Simulation summary

We ran WC on orthorhombic Ge₃La₂Pt in #25 and found that its N(E) within ~0.4 eV of EF is 0.480 states/eV per atom.
We ran HSE06 on the trigonal CdCrIO₆(11-20) surface in #149 (t_film = 5.1 Å) (remark: not the ground state) and found that its calculated band gap is 2.4 eV.
When a freestanding sheet of 1T-S₂Ti in #164 (number of layers: 3) is calculated with MS2, the ionisation energy is 6.1 eV.
We ran EAM (force field) on the (001) surface of Mo5Al3 in I4/mcm (11.1 Å film) and found that its γ_surf is 1.3 J/m^2.
We ran TASK on the rhombohedral GaSb(10-11) surface in #166 (t_film = 11.1 Å) and found that its N(E) within ~0.2 eV of EF is 0.353 states/eV per atom.
We ran r²SCAN on rhombohedral HfN₂Zn in #166 and found that its calculated band gap is 1.6 eV.
When substitutional Zn on the As site in hexagonal AsLaPt in #194 (1/12 substitution) is calculated with r2SCAN+rVV10, the substitutional energy is 1.9 eV.
We ran HSE06 on F substituting for O (site 2 of 3) in Sr2TiPbO6 in P21/c (1 in 24) and found that its calculated widest band gap in the vicinity of the Fermi level is 2.154 eV and its calculated energy gap between occupied and unoccupied states is 0.000 eV.
We ran PBEsol+DMFT on MnRe3Al2 in Amm2 and found that its largest long-lived d-shell local moment in the paramagnetic state is 0.390 μB, its instantaneous d-shell moment (maximum over sites) is 2.009 μB and its quasiparticle mass enhancement 1/Z is 1.221.
When a neutral vacancy on the Mg sublattice in tetragonal GaMgPt₂ in #139 (32-atom host supercell, chemical potentials taken from the elemental phases) is calculated with GGA-PBEsol, the defect formation enthalpy ΔHf is 1.7 eV.
We ran GGA-PBEsol on the (100) surface of Li2CN2 in I4/mmm (7.3 Å film) and found that its ionisation energy is 5.0 eV.
We ran r²SCAN on a neutral vacancy on the Ag sublattice (4-fold site) in orthorhombic Ag₅Se₄Sr in #71 (cell size N_atoms = 30) and found that its N(E) within ~0.4 eV of EF is 0.418 states/eV per atom.
We ran HSE06 on rhombohedral GeSi₁₃ in #146 and found that its calculated widest band gap in the vicinity of the Fermi level is 1.126 eV and its calculated energy gap between occupied and unoccupied states is 1.126 eV.
When monoclinic GeSSe₃Sn in #8 is calculated with PET-MAD-S 1.6+D3(BJ) (machine-learned potential) (remark: without LO-TO splitting), the top zone-centre optical mode is 334 1/cm.
We ran r²SCAN on substitutional S on the P site in tetragonal PPd₄Sb₃Sr₂ in #115 (1/4 substitution) and found that its N(E) within ~0.4 eV of EF is 0.456 states/eV per atom.
When the monoclinic CClO₂Pb(110) surface in #12 (t_film = 4.1 Å) is calculated with BLYP, the ionisation energy is 6.7 eV.
When tetragonal Al₁₀Cu₂MoW₃ in #123 is calculated with GGA-PBEsol, the N(E) within ~0.4 eV of EF is 0.180 states/eV per atom.
We ran AM05 on substitutional Sb on the Ge site in orthorhombic GeY in #62 (1/16 substitution) (remark: doubtful: it includes the strain energy of another functional's geometry) and found that its substitutional energy is 0.2 eV.
We ran GGA-PBEsol on a neutral La-on-Ba antisite defect in rhombohedral Ba₂LaO₆Ta in #148 (cell size N_atoms = 30) (remark: doubtful) and found that its total magnetization of the cell is 0.292 μB and its largest local spin magnetic moment μ_spin is 0.064 μB.
When substitutional Si on the P site in monoclinic CuO₈P₂Sr₂ in #12 (1/4 substitution) is calculated with PBEsol+DMFT (remark: not the ground state), the largest long-lived d-shell local moment in the paramagnetic state is 0.456 μB and the instantaneous d-shell moment (maximum over sites) is 0.869 μB.
We ran WC on the tetragonal Ba₂NiO₄(001) surface in #139 (t_film = 19.3 Å) and found that its vacuum work function is 2.6 eV.
We ran AM05+SOC on substitutional Bi on the Se site in tetragonal SeSiU in #139 (x_Bi = 25%) and found that its N(E) within ~0.4 eV of EF is 1.526 states/eV per atom, its total magnetization of the cell is 3.967 μB, its largest local spin magnetic moment μ_spin is 1.131 μB and its magnitude of the largest atomic orbital magnetic moment is 1.748 μB.
When the cubic PdRhY₂(110) surface in #225 (t_film = 4.8 Å) is calculated with SevenNet-0 (machine-learned potential), the γ_surf is 0.9 J/m^2.
We ran LAK on a neutral Hf-on-V antisite in Hf2VN3 in P-3m1 (24-atom cell, from the pure elements) (remark: doubtful: it includes the strain energy of another functional's geometry) and found that its defect formation enthalpy ΔHf is -1.3 eV.